{"compound": "Ba2N2F", "space_group": "C2/c", "method": "r2SCAN", "mean onsite force constant of the barium atoms [N/m]": 102, "mean onsite force constant of the nitrogen atoms [N/m]": 290, "mean onsite force constant of the fluorine atoms [N/m]": 29}
{"compound": "Bi₆HfO₈(PO₄)₂", "space_group": "C2, no. 5", "method": "HSE06", "electronic dielectric constant": 4.41, "n": 2.10, "linear birefringence": 0.123, "below-gap reflectance": 0.126, "electronic part of the polarisability (α_el) [Å³ per formula unit]": 45.3}